Relaxed structures from a DFT study of interstitial O near the interface of amorphous HfO2 on amorphous InGa3Zn2O8

They can include metastable forms and reference structures, such as a clean host or a free molecule. Learned potentials proposed many of the starting structures, and made any amorphous part.

A periodic cell (Ga30Hf40In10O161Zn20, charge -2), relaxed in r2SCAN:
261
Lattice="11 0 0 0 11 0 0 0 25.96" pbc="T T T"
O 8.206 1.194 0.011
O 5.225 3.494 0.04
O 6.336 8.411 0.041
Ga 0.834 4.867 0.22
O 0.645 1.322 0.364
Ga 1.814 9.319 0.541
O 4.426 0.023 0.65
O 4.439 5.979 0.754
O 0.652 7.908 0.758
O 3.487 8.551 0.93
Zn 4.754 1.916 1.014
O 10.25 5.811 0.987
In 9.721 2.373 1.058
O 7.663 9.947 1.474
O 7.176 5.723 1.551
O 1.796 5.457 1.75
Zn 7.234 0.858 1.753
Zn 7.046 7.808 1.77
Zn 5.61 4.473 1.871
In 9.753 9.802 1.9
O 1.002 10.309 1.933
Ga 1.372 1.247 2.132
Ga 4.515 9.764 2.1
O 3.122 1.96 2.213
O 6.214 2.475 2.305
Ga 0.49 6.744 2.294
O 9.009 7.726 2.32
O 0.577 2.988 2.397
O 9.403 0.841 2.515
O 8.923 3.676 2.55
Ga 8.855 5.552 2.457
In 3.447 6.771 2.456
Zn 2.608 3.794 2.687
O 5.243 8.034 2.885
O 5.737 10.966 3.061
O 1.685 7.827 3.186
O 4.232 4.844 3.338
O 3.32 10.142 3.469
Zn 7.562 2.874 3.637
O 10.543 5.785 3.595
Zn 4.087 0.986 3.704
Ga 1.504 9.635 3.738
Ga 0.134 4.045 3.869
O 10.296 9.577 4.03
O 1.163 0.701 4.083
O 8.077 6.007 4.208
In 10.082 0.771 4.526
In 9.064 7.855 4.472
Ga 6.761 10.568 4.496
O 1.869 4.217 4.584
Ga 5.463 7.819 4.718
O 7.118 8.81 4.767
O 3.464 6.846 4.877
O 8.03 0.885 4.976
O 10.22 2.946 5.04
Ga 3.46 4.989 5.126
O 6.667 3.483 5.18
O 3.698 1.94 5.275
Ga 7.21 5.155 5.542
O 1.627 9.284 5.611
O 5.875 6.376 5.746
O 5.869 0.182 6
In 1.916 1.218 6.006
Ga 2.752 7.971 6.125
Zn 5.071 2.872 6.173
O 9.737 7.843 6.447
O 4.566 8.643 6.354
O 10.81 0.293 6.568
Zn 10.994 9.286 6.653
Ga 7.437 1.065 6.772
Ga 10.447 3.368 6.803
O 4.058 4.488 6.832
Ga 4.731 10.332 7.125
O 1.059 2.618 7.306
O 10.533 5.106 7.327
O 7.947 5.172 7.264
Zn 5.657 7.21 7.423
O 3.031 10.994 7.399
O 6.3 2.279 7.588
O 9.09 2.284 7.572
Ga 9.12 6.588 7.634
O 2.033 7.395 7.721
O 8.298 10.723 7.81
Ga 9.919 0.595 8.209
Zn 0.931 5.849 8.291
O 7.399 7.619 8.251
O 5.756 10.361 8.642
In 7.694 3.577 8.654
O 0.377 9.79 8.656
Ga 4.202 4.644 8.761
O 4.539 6.628 8.886
Ga 7.438 9.391 8.882
Ga 2.179 10.307 8.889
Zn 1.767 2.637 9.014
Zn 5.447 1.52 9.187
O 3.762 2.854 9.159
O 10.198 6.89 9.216
Ga 2.845 7.364 9.463
O 6.014 4.599 9.564
O 2.364 5.445 9.615
O 3.45 9.154 9.568
O 1.945 0.754 9.957
O 9.901 0.978 10.034
Ga 10.715 8.678 10.026
O 7.175 2.024 10.071
In 6.318 6.615 10.196
O 8.94 9.298 10.151
O 8.861 4.152 10.423
O 6.418 8.809 10.506
O 1.333 7.831 10.612
O 1.121 3.122 10.747
Ga 9.549 5.863 10.681
Ga 4.856 9.88 10.664
O 4.827 0.706 10.793
Ga 8.303 0.916 11.015
Zn 0.489 0.448 11.136
In 3.29 1.988 11.222
O 8.136 6.835 11.2
Ga 1.827 4.776 11.431
Zn 7.184 3.462 11.508
O 3.531 4.016 11.705
O 10.976 5.325 11.678
Ga 7.949 8.78 11.716
O 5.031 6.701 11.838
O 0.084 9.611 11.863
In 10.236 3.161 12.022
O 7.682 10.662 12.204
O 4.484 9.387 12.38
O 8.306 2.107 12.484
Ga 4.695 5.091 12.54
Ga 1.123 8.046 12.509
O 10.918 1.295 12.78
O 2.107 6.332 12.841
O 2.745 0.926 12.917
O 6.236 4.182 12.919
Zn 5.661 8.069 13.17
O 1.255 3.719 13.301
O 10.562 7.403 13.388
O 7.572 8.214 13.405
Zn 10.356 10.422 13.464
Zn 3.433 10.217 13.656
O 9.678 4.238 13.788
Hf 0.247 5.532 13.879
Hf 7.361 0.814 14.07
Hf 1.481 1.918 14.101
O 2.065 8.646 14.07
O 4.325 5.285 14.389
O 5.664 2.06 14.641
Zn 8.879 7.375 14.578
Hf 3.155 6.961 14.733
O 8.906 10.697 14.706
O 4.883 7.99 14.937
Hf 5.812 4.059 15.006
O 0.575 10.94 15.028
O 6.072 10.643 15.212
O 8.366 2.154 15.308
O 1.661 5.675 15.39
O 2.911 2.417 15.493
O 7.4 5.082 15.545
O 3.289 10.588 15.545
O 0.189 2.389 15.641
O 10.088 5.951 15.61
Hf 9.213 4.04 15.826
Hf 9.897 0.905 16.065
Hf 4.561 1.049 16.082
O 7.94 7.864 16.203
Hf 1.51 9.547 16.22
Hf 6.16 8.892 16.401
O 2.658 7.743 16.605
O 10.954 8.142 16.7
O 5.411 3.942 16.952
Hf 1.801 3.08 17.139
O 10.986 4.197 17.103
Hf 0.689 6.272 17.112
O 10.256 10.433 17.419
O 5.454 7.206 17.482
O 5.883 1.221 17.568
O 8.463 4.348 17.689
O 7.5 9.841 17.706
O 9.499 1.9 17.805
Hf 6.89 5.705 17.756
Hf 9.123 8.597 17.783
O 3.477 1.988 17.896
O 2.176 10.194 17.907
O 2.213 4.882 18.039
O 4.987 9.703 17.954
Hf 3.7 8.115 18.442
O 1.028 1.831 18.487
O 8.222 6.944 18.69
Hf 5.269 2.903 18.768
Hf 10.044 3.726 18.928
O 10.754 5.829 18.921
O 1.679 7.563 18.984
Hf 10.13 0.482 19.183
Hf 6.438 10.965 19.183
O 6.042 4.851 19.319
Hf 2.672 0.616 19.358
O 10.204 8.479 19.532
O 6.938 2.128 19.663
O 3.881 6.543 19.695
O 8.468 10.628 19.849
O 4.626 1.014 19.984
Hf 1.789 5.679 19.955
O 3.245 9.477 20.098
O 0.799 10.85 20.163
O 8.815 4.566 20.259
O 9.861 2.127 20.355
O 0.706 3.969 20.354
O 4.243 3.519 20.45
Hf 9.441 6.593 20.463
Hf 1.003 8.839 20.52
O 6.131 9.795 20.88
O 2.317 1.747 21.162
Hf 7.686 3.105 21.245
Hf 4.824 5.395 21.191
O 0.432 6.876 21.267
O 8.097 7.834 21.314
Hf 0.466 2.391 21.622
O 2.685 5.703 21.749
Hf 4.41 9.136 21.841
O 6.724 4.997 21.902
Hf 8.161 9.957 21.886
O 7.808 0.928 21.956
Hf 4.218 2.137 22.037
O 5.341 7.274 22.035
O 10.283 9.688 22.009
O 2.272 8.537 22.197
O 9.223 5.834 22.431
O 4.244 0.07 22.518
O 6.174 2.501 22.657
O 9.15 2.901 22.701
O 4.171 4.074 22.923
Hf 7.322 6.765 22.89
Hf 1.625 6.834 23.084
O 0.647 3.593 23.185
O 0.512 1.005 23.272
O 7.452 8.799 23.573
Hf 7.63 1.722 23.922
Hf 9.688 4.47 23.858
Hf 10.795 10.202 23.852
O 8.872 10.909 23.868
O 0.246 8.209 23.968
O 4.357 9.006 23.99
O 3.262 1.797 24.127
O 3.089 6.473 24.423
O 5.797 6.01 24.467
O 6.179 0.301 24.579
O 0.334 5.826 24.552
Hf 4.017 10.914 24.561
Hf 1.331 2.257 24.693
O 8.522 6.344 24.738
O 8.033 3.652 24.766
Hf 4.081 4.601 24.805
O 1.951 10.279 24.948
Hf 4.688 7.51 25.34
Hf 7.563 9.969 25.323
Hf 10.148 7.34 25.427
O 10.651 3.509 25.534
O 2.308 3.896 25.533
Zn 7.148 5.105 25.655
O 9.646 9.358 25.686

A periodic cell (Ga30Hf40In10O161Zn20, charge -1, net moment 1 μB), relaxed in r2SCAN:
261
Lattice="11 0 0 0 11 0 0 0 25.96" pbc="T T T"
O 8.272 1.214 -0.002
O 5.217 3.467 0.031
O 6.326 8.41 0.046
Ga 0.836 4.867 0.215
O 0.673 1.343 0.383
Ga 1.815 9.334 0.542
O 4.389 0.016 0.648
O 4.442 5.96 0.736
O 0.621 7.946 0.767
O 3.479 8.54 0.921
Zn 4.765 1.896 1.038
O 10.253 5.819 0.978
In 9.766 2.391 1.103
O 7.673 9.966 1.443
O 7.175 5.727 1.565
O 1.803 5.463 1.731
Zn 7.276 0.867 1.756
Zn 7.041 7.812 1.781
Zn 5.624 4.455 1.879
In 9.762 9.802 1.887
O 1.006 10.321 1.931
Ga 4.511 9.762 2.1
Ga 1.396 1.251 2.153
O 3.139 1.969 2.231
O 6.254 2.476 2.28
Ga 0.498 6.747 2.288
O 9 7.74 2.306
O 0.589 2.997 2.409
O 9.4 0.839 2.516
Ga 8.86 5.558 2.468
In 3.457 6.765 2.455
O 8.928 3.685 2.564
Zn 2.617 3.802 2.697
O 5.245 8.038 2.876
O 5.738 10.971 3.05
O 1.696 7.828 3.173
O 4.245 4.85 3.332
O 3.318 10.139 3.467
O 10.549 5.795 3.588
Zn 4.084 0.973 3.728
Zn 7.575 2.864 3.655
Ga 1.5 9.631 3.739
Ga 0.145 4.059 3.885
O 10.305 9.578 4.014
O 1.167 0.704 4.085
O 8.085 6.018 4.21
In 10.087 0.769 4.533
In 9.067 7.867 4.472
Ga 6.76 10.578 4.492
O 1.883 4.243 4.579
Ga 5.463 7.825 4.716
O 7.119 8.819 4.748
O 3.478 6.857 4.868
O 8.03 0.9 4.967
O 10.23 2.949 5.042
Ga 3.478 5.001 5.13
O 6.656 3.495 5.171
O 3.693 1.945 5.283
Ga 7.214 5.16 5.542
O 1.628 9.282 5.607
O 5.882 6.384 5.742
O 5.872 0.191 5.996
In 1.915 1.214 6.018
Ga 2.762 7.977 6.123
Zn 5.071 2.873 6.18
O 9.741 7.85 6.445
O 4.574 8.649 6.351
O 10.816 0.292 6.566
Zn 0.006 9.282 6.667
Ga 7.444 1.07 6.772
Ga 10.45 3.372 6.808
O 4.068 4.497 6.834
Ga 4.739 10.336 7.126
O 1.059 2.618 7.313
O 10.54 5.113 7.321
O 7.953 5.172 7.262
Zn 5.664 7.213 7.423
O 3.036 10.991 7.401
O 6.307 2.284 7.588
O 9.093 2.285 7.572
Ga 9.126 6.591 7.631
O 2.042 7.399 7.717
O 8.308 10.726 7.804
Ga 9.927 0.6 8.211
O 7.408 7.62 8.248
Zn 0.94 5.853 8.285
O 5.767 10.365 8.639
In 7.699 3.581 8.656
O 0.387 9.797 8.658
Ga 4.212 4.647 8.765
O 4.549 6.63 8.888
Ga 7.448 9.393 8.875
Ga 2.19 10.311 8.897
Zn 1.774 2.642 9.017
Zn 5.459 1.518 9.186
O 3.771 2.856 9.156
O 10.206 6.893 9.213
Ga 2.854 7.367 9.459
O 6.022 4.601 9.576
O 2.372 5.448 9.612
O 3.46 9.156 9.572
O 1.954 0.758 9.963
O 9.91 0.987 10.037
Ga 10.723 8.68 10.023
O 7.182 2.029 10.074
O 8.95 9.307 10.147
In 6.331 6.62 10.194
O 8.87 4.154 10.427
O 6.431 8.811 10.502
O 1.341 7.833 10.608
Ga 9.56 5.866 10.677
Ga 4.87 9.879 10.662
O 4.84 0.704 10.794
O 1.129 3.127 10.752
Ga 8.309 0.919 11.013
Zn 0.495 0.452 11.139
In 3.306 1.989 11.214
O 8.149 6.84 11.201
Ga 1.839 4.783 11.424
Zn 7.195 3.466 11.511
O 3.54 4.017 11.701
O 10.984 5.328 11.681
Ga 7.959 8.787 11.707
O 5.055 6.696 11.848
O 0.095 9.615 11.862
In 10.247 3.16 12.013
O 7.69 10.668 12.207
O 4.505 9.379 12.38
O 8.321 2.108 12.487
Ga 4.714 5.083 12.531
Ga 1.138 8.051 12.501
O 10.938 1.301 12.794
O 2.117 6.335 12.836
O 2.772 0.932 12.92
O 6.245 4.167 12.936
Zn 5.68 8.065 13.177
O 1.273 3.728 13.31
O 10.58 7.413 13.39
O 7.588 8.228 13.4
Zn 10.365 10.419 13.463
Zn 3.452 10.225 13.638
O 9.697 4.228 13.795
Hf 0.255 5.536 13.873
Hf 7.381 0.817 14.067
Hf 1.508 1.932 14.091
O 2.088 8.643 14.068
O 4.321 5.27 14.382
Zn 8.9 7.406 14.56
O 5.686 2.053 14.659
Hf 3.171 6.949 14.721
O 8.915 10.701 14.71
O 4.902 7.976 14.949
Hf 5.796 4.05 15.011
O 0.566 10.9 15.034
O 6.096 10.642 15.238
O 8.399 2.161 15.308
O 1.665 5.68 15.384
O 2.953 2.428 15.487
O 3.309 10.582 15.532
O 7.379 5.089 15.556
O 10.082 5.971 15.605
O 0.27 2.337 15.683
Hf 9.184 4.072 15.812
Hf 9.911 0.902 16.07
Hf 4.571 1.038 16.085
O 7.943 7.886 16.183
Hf 1.546 9.523 16.173
Hf 6.159 8.893 16.409
O 2.681 7.724 16.604
O 10.976 8.152 16.697
O 5.415 3.954 16.976
Hf 1.801 3.062 17.127
O 10.976 4.195 17.078
Hf 0.695 6.27 17.101
O 10.166 10.432 17.444
O 5.46 7.205 17.506
O 5.882 1.221 17.592
O 8.454 4.341 17.696
O 9.502 1.9 17.817
Hf 6.87 5.684 17.771
Hf 9.125 8.569 17.756
O 7.484 9.79 17.793
O 3.464 1.959 17.888
O 2.148 10.193 17.886
O 2.201 4.867 18.036
O 4.962 9.711 17.952
Hf 3.701 8.102 18.438
O 1.014 1.84 18.511
O 8.218 6.925 18.691
Hf 5.244 2.902 18.774
Hf 10.052 3.72 18.902
O 10.754 5.825 18.914
O 1.675 7.548 18.976
Hf 10.095 0.476 19.195
Hf 6.41 10.962 19.195
Hf 2.633 0.594 19.33
O 6.032 4.84 19.353
O 10.182 8.482 19.531
O 6.907 2.151 19.688
O 3.866 6.53 19.704
O 8.419 10.707 19.949
O 4.586 1.013 20.004
Hf 1.79 5.656 19.95
O 3.224 9.468 20.09
O 8.828 4.581 20.244
O 0.771 10.831 20.154
O 9.809 2.135 20.37
O 4.17 3.52 20.425
O 0.689 3.96 20.357
Hf 9.444 6.598 20.446
Hf 1.004 8.82 20.497
O 6.114 9.78 20.893
O 2.264 1.721 21.171
Hf 7.705 3.163 21.221
Hf 4.812 5.373 21.181
O 0.433 6.865 21.257
O 8.09 7.847 21.328
Hf 0.416 2.399 21.631
O 2.682 5.656 21.762
Hf 4.381 9.11 21.848
O 6.723 4.965 21.911
Hf 8.107 9.879 21.883
O 7.572 1.009 22.021
Hf 4.122 2.086 21.983
O 5.335 7.25 22.028
O 10.23 9.669 22.004
O 2.272 8.515 22.183
O 9.205 5.827 22.421
O 4.236 0.051 22.511
O 6.171 2.446 22.613
O 9.136 2.878 22.721
O 4.256 4.009 22.916
Hf 7.301 6.74 22.905
Hf 1.624 6.816 23.08
O 0.623 3.603 23.182
O 0.467 1.008 23.279
O 7.399 8.78 23.573
Hf 10.762 10.193 23.834
O 8.815 10.922 23.781
Hf 9.687 4.482 23.859
Hf 7.653 1.758 24.012
O 0.253 8.21 23.957
O 4.349 9.005 23.991
O 3.229 1.782 24.088
O 3.096 6.46 24.406
O 0.326 5.831 24.547
O 5.804 6.011 24.457
O 6.175 0.336 24.623
Hf 3.995 10.915 24.563
Hf 1.316 2.251 24.693
O 8.521 6.361 24.731
O 8.002 3.693 24.755
Hf 4.094 4.583 24.804
O 1.942 10.284 24.938
Hf 4.675 7.506 25.344
Hf 7.538 9.961 25.311
Hf 10.152 7.351 25.425
O 10.639 3.513 25.532
O 2.304 3.898 25.5
O 9.629 9.381 25.628
Zn 7.154 5.148 25.677

A periodic cell (Ga30Hf40In10O161Zn20), relaxed in r2SCAN:
261
Lattice="11 0 0 0 11 0 0 0 25.96" pbc="T T T"
O 6.32 8.337 0.028
Ga 0.881 4.828 0.198
O 0.633 1.299 0.37
Ga 1.83 9.31 0.546
O 4.529 5.724 0.735
O 4.291 10.971 0.657
O 0.647 7.927 0.766
O 3.485 8.44 0.911
Zn 4.76 1.874 0.985
O 10.269 5.795 0.971
In 9.732 2.424 1.097
O 7.67 9.945 1.382
Zn 7.266 0.85 1.749
O 1.842 5.457 1.703
O 7.19 5.848 1.723
Zn 7.088 7.939 1.82
In 9.775 9.813 1.856
O 1.028 10.313 1.927
Ga 1.397 1.259 2.122
Zn 5.711 4.562 2.082
Ga 4.506 9.754 2.091
O 3.151 1.997 2.179
O 6.198 2.609 2.158
Ga 0.519 6.739 2.277
O 9.069 7.767 2.336
O 0.582 2.996 2.387
O 9.342 0.851 2.486
Ga 8.908 5.579 2.533
In 3.473 6.746 2.45
O 8.889 3.696 2.565
Zn 2.643 3.81 2.708
O 5.233 8.058 2.871
O 5.759 0.044 3
O 1.71 7.829 3.167
O 4.244 4.888 3.384
O 3.34 10.143 3.471
Zn 7.543 2.849 3.633
O 10.598 5.769 3.575
Zn 4.049 0.988 3.705
Ga 1.505 9.638 3.733
Ga 0.177 4.042 3.887
O 10.307 9.631 4.006
O 1.176 0.728 4.057
O 8.177 6.038 4.286
In 10.087 0.79 4.51
In 9.07 7.931 4.492
Ga 6.749 10.627 4.474
O 1.907 4.233 4.575
Ga 5.444 7.863 4.72
O 7.106 8.863 4.694
O 8.016 0.962 4.936
O 3.469 6.884 4.887
O 10.245 2.951 5.039
O 6.601 3.547 5.106
Ga 3.467 5.037 5.167
O 3.688 1.947 5.271
Ga 7.216 5.179 5.547
O 1.629 9.314 5.6
O 5.892 6.418 5.725
O 5.873 0.219 5.982
In 1.905 1.226 6.015
Ga 2.758 8.012 6.133
Zn 5.059 2.889 6.169
O 4.576 8.678 6.349
O 9.745 7.89 6.457
O 10.818 0.319 6.553
Zn 0.017 9.312 6.678
Ga 7.452 1.096 6.765
Ga 10.451 3.391 6.806
O 4.073 4.514 6.847
Ga 4.74 10.367 7.119
O 1.061 2.639 7.314
O 10.537 5.136 7.305
O 7.94 5.188 7.269
O 3.035 0.011 7.403
Zn 5.662 7.222 7.419
O 6.31 2.314 7.566
O 9.091 2.305 7.563
Ga 9.122 6.61 7.621
O 2.035 7.43 7.72
O 8.316 10.746 7.781
Ga 9.932 0.622 8.205
O 7.408 7.641 8.233
Zn 0.93 5.878 8.284
O 5.778 10.399 8.622
In 7.695 3.6 8.656
O 0.39 9.83 8.66
Ga 4.206 4.66 8.779
O 4.548 6.646 8.886
Ga 7.448 9.415 8.857
Ga 2.198 10.335 8.907
Zn 1.769 2.657 9.022
Zn 5.461 1.527 9.169
O 3.77 2.863 9.152
O 10.204 6.91 9.207
Ga 2.854 7.387 9.456
O 6.016 4.614 9.592
O 2.368 5.464 9.605
O 3.466 9.175 9.58
O 1.957 0.778 9.977
O 9.911 1.009 10.035
Ga 10.72 8.7 10.014
O 7.18 2.041 10.059
O 8.946 9.333 10.135
In 6.326 6.639 10.191
O 8.868 4.168 10.425
O 6.426 8.827 10.484
O 1.339 7.848 10.599
Ga 9.556 5.881 10.668
Ga 4.873 9.892 10.674
O 4.85 0.716 10.788
O 1.117 3.148 10.754
Ga 8.303 0.927 10.997
Zn 0.49 0.473 11.143
In 3.322 2.004 11.208
O 8.148 6.859 11.19
Ga 1.834 4.804 11.419
Zn 7.19 3.475 11.5
O 3.538 4.036 11.684
O 10.974 5.346 11.684
Ga 7.951 8.802 11.691
O 0.096 9.628 11.849
O 5.062 6.717 11.857
In 10.242 3.165 12
O 7.666 10.683 12.189
O 4.524 9.399 12.396
O 8.323 2.114 12.475
Ga 4.719 5.094 12.512
Ga 1.141 8.062 12.492
O 10.955 1.316 12.815
O 2.112 6.349 12.824
O 2.8 0.965 12.933
O 6.239 4.165 12.931
Zn 5.686 8.077 13.198
O 1.29 3.76 13.31
O 10.586 7.441 13.403
O 7.593 8.248 13.388
Zn 10.362 10.409 13.452
Zn 3.453 10.244 13.635
O 9.71 4.215 13.801
Hf 0.24 5.553 13.866
Hf 7.372 0.82 14.045
Hf 1.531 1.978 14.078
O 2.106 8.646 14.061
O 4.311 5.272 14.364
O 5.685 2.049 14.646
Zn 8.902 7.447 14.554
Hf 3.175 6.943 14.71
O 8.894 10.697 14.684
Hf 5.774 4.046 14.997
O 4.909 7.98 14.976
O 0.514 10.828 15.044
O 8.412 2.161 15.292
O 6.103 10.645 15.263
O 1.651 5.696 15.365
O 2.975 2.472 15.502
O 3.291 10.603 15.532
O 7.351 5.096 15.551
O 10.062 5.982 15.607
O 0.34 2.26 15.713
Hf 9.148 4.091 15.804
Hf 9.901 0.884 16.037
Hf 4.571 1.042 16.079
Hf 1.557 9.487 16.142
O 7.925 7.919 16.174
Hf 6.148 8.901 16.432
O 2.676 7.691 16.602
O 10.976 8.149 16.713
O 5.4 3.948 16.965
Hf 1.798 3.02 17.139
O 10.962 4.17 17.055
Hf 0.687 6.25 17.086
O 5.445 7.223 17.533
O 10.069 10.433 17.46
O 5.879 1.216 17.586
O 8.421 4.326 17.692
O 9.536 1.927 17.792
Hf 6.836 5.679 17.768
Hf 9.118 8.519 17.765
O 3.446 1.912 17.905
O 7.484 9.728 17.946
O 2.123 10.123 17.887
O 2.188 4.843 18.012
O 4.924 9.736 17.952
Hf 3.664 8.091 18.443
O 0.997 1.726 18.527
O 8.218 6.872 18.68
Hf 5.237 2.903 18.761
Hf 10.016 3.723 18.893
O 10.73 5.796 18.906
O 1.632 7.532 18.986
Hf 10.251 0.546 19.119
Hf 6.315 10.95 19.204
Hf 2.682 0.491 19.336
O 5.977 4.856 19.34
O 10.116 8.472 19.558
O 6.87 2.166 19.685
O 3.82 6.503 19.701
Hf 1.779 5.64 19.933
O 4.607 0.938 20.006
O 8.359 10.943 20.013
O 3.242 9.435 20.093
O 0.794 10.797 20.2
O 0.728 3.911 20.297
O 8.791 4.522 20.259
O 9.867 2.135 20.397
O 4.18 3.448 20.428
Hf 9.434 6.5 20.459
Hf 0.941 8.775 20.539
O 6.129 9.693 20.895
O 2.342 1.643 21.124
Hf 4.776 5.309 21.163
O 8.076 0.621 21.3
Hf 7.686 3.069 21.283
O 0.399 6.796 21.27
O 8.05 7.683 21.326
Hf 0.539 2.322 21.547
O 2.654 5.583 21.748
Hf 4.386 9.028 21.849
O 6.677 4.839 21.93
Hf 8.096 9.648 21.94
Hf 4.202 2.016 22.002
O 5.312 7.151 22.032
O 10.246 9.502 21.971
O 2.279 8.429 22.158
O 9.166 5.686 22.448
O 6.212 2.162 22.531
O 4.227 10.952 22.509
O 4.239 3.97 22.898
Hf 7.253 6.613 22.909
O 8.736 2.778 23.009
O 0.482 3.491 23.137
Hf 1.633 6.744 23.084
O 0.439 0.93 23.229
O 7.246 8.674 23.536
O 8.723 10.708 23.672
Hf 10.698 10.141 23.794
Hf 9.635 4.397 23.915
O 3.169 1.699 24.014
O 0.291 8.172 23.96
O 4.311 8.911 24.008
Hf 7.11 2.181 24.429
O 3.114 6.351 24.409
O 0.328 5.768 24.533
O 5.81 5.931 24.462
Hf 3.934 10.845 24.547
O 6.081 0.276 24.686
Hf 1.268 2.174 24.664
O 8.519 6.468 24.707
Hf 4.148 4.466 24.782
O 1.927 10.251 24.944
O 8.025 3.893 25.116
Hf 7.506 9.943 25.225
Hf 4.66 7.437 25.344
O 5.416 2.978 25.406
Hf 10.194 7.332 25.424
O 10.681 3.475 25.536
O 2.342 3.804 25.48
O 9.639 9.366 25.62
Zn 7.199 5.473 25.822
O 8.182 1.255 25.939
